Computed values

| compound | case | functional | r(Sb-In), bond formed, in the product geometry [angstrom] | r(C-P), bond formed, in the product geometry [angstrom] |
|---|---|---|---|---|
| clean InP(001) with the (2×4) mixed-dimer reconstruction | reaction Sb(CH3)3(g) → Sb(CH3)2* + CH3* (dissociative adsorption; Sb(CH3)2 goes to the In atom and CH3 to the P atom) at the two atoms of one dimer (bare In and bare P), cell cross-section 2.77 nm² parallel to the surface | r2SCAN+rVV10 | 2.81 | 1.86 |